Simulation summary

In_Si in Si4Ge3C (No. 215) (1 out of 16) was studied in AM05 (remark: doubtful: it includes the strain energy of another functional's geometry), where its substitutional energy equals 0.7 eV.
Cu substituting for Ni in CoNiSi4 (R-3m) (1 in 4) was studied in SevenNet-l3i5 (machine-learned potential), where its substitutional energy equals 1.9 eV.
Within PBEsol, Al_Ga in SnGaCo3S2 (No. 166) (1 out of 4) is found to have a substitutional energy of -0.3 eV.
Hf substituting for V in Sc2VN3 (P-3m1) (1 in 4) was studied in PET-OMat-S (machine-learned potential), where its substitutional energy equals -1.9 eV.
Within PBE, S_N in In4NPAs2 (No. 1) (1 out of 4) is found to have a substitutional energy of -2.3 eV.
Within PET-OMAD-S (machine-learned potential), Ge_P in Al2BaP2 (No. 194) (1 out of 12) is found to have a substitutional energy of 1.5 eV.
Within SevenNet-0 (machine-learned potential), O substituting for N (site 2 of 6) in InAl2N3 (Cm) (1 in 18) is found to have a substitutional energy of -3.0 eV.
C substituting for N (site 4 of 4) in alpha-Si3N4 (P31c) (1 in 16) was studied in PBE+D3(BJ) (remark: doubtful: it includes the strain energy of another functional's geometry), where its substitutional energy equals 3.8 eV.
Within r2SCAN, As substituting for Se (site 2 of 4) in Al2Se3 (R3) (1 in 24) is found to have a substitutional energy of 1.1 eV.
Within PBEsol+D3, Te_Sb (next to 4 Ga) in Ga3In3As4Sb2 (No. 156) (1 out of 6) (remark: doubtful: it includes the strain energy of another functional's geometry) is found to have a substitutional energy of 0.1 eV.
Zr_Hf in cubic Laves phase Zn2Hf (1 out of 8) was studied in MACE-MPA-0 (machine-learned potential), where its substitutional energy equals -0.2 eV.
Zn_Ni in CsCl-type AlNi (1 out of 16) was studied in PET-OMat-S (machine-learned potential), where its substitutional energy equals 1.4 eV.